Calculated properties

the bands' velocities (r2SCAN, with PBEsol's spin-orbit correction) run on Hf2CAs (P63/mmc) finished: plasma energy ħω_p calculated with r2SCAN, including any SOC shift = 4.38 eV
the bands' velocities (r2SCAN, with PBEsol's spin-orbit correction) run on TaIr8 (I4/mmm) finished: plasma energy ħω_p calculated with r2SCAN, including any SOC shift = 4.96 eV
the bands' velocities (r2SCAN, with PBEsol's spin-orbit correction) run on Ta4NiGa (P4/mcc) finished: plasma energy ħω_p calculated with r2SCAN, including any SOC shift = 2.25 eV
the bands' velocities (r2SCAN, with PBEsol's spin-orbit correction) run on Zr5AlPb3 (P63/mcm) finished: plasma energy ħω_p calculated with r2SCAN, including any SOC shift = 2.45 eV
the bands' velocities (r2SCAN, with PBEsol's spin-orbit correction) run on HfTiW4 (F-43m) finished: plasma energy ħω_p calculated with r2SCAN, including any SOC shift = 4.54 eV
the bands' velocities (r2SCAN, with PBEsol's spin-orbit correction) run on Hf2Zn (I4/mmm) finished: plasma energy ħω_p calculated with r2SCAN, including any SOC shift = 4.21 eV
the bands' velocities (r2SCAN, with PBEsol's spin-orbit correction) run on LuMg2Ir (Cmcm) finished: plasma energy ħω_p calculated with r2SCAN, including any SOC shift = 4.02 eV
the bands' velocities (r2SCAN, with PBEsol's spin-orbit correction) run on ThAuAl2 (Cmcm) finished: plasma energy ħω_p calculated with r2SCAN, including any SOC shift = 3.83 eV